- FePS in Pmn21, no. 31: r2SCAN + spin-orbit coupling orbital moments (spins along a, Fe) 0.013 μB, orbital moments (spins along c, Fe) 0.025 μB
- Pt2RhV in Amm2, no. 38: r2SCAN + spin-orbit coupling orbital moments (spins along a, Rh) 0.026 μB, orbital moments (spins along c, Rh) 0.017 μB
- Sr3Mn2Cu2As4 in P-3m1: r2SCAN + spin-orbit coupling orbital moments (spins along c, Mn) 0.006 μB, orbital moments (spins along a, Mn) 0.015 μB
- CoLuSi in Pnma, no. 62: r2SCAN + spin-orbit coupling orbital moments (spins along a, Co) 0.050 μB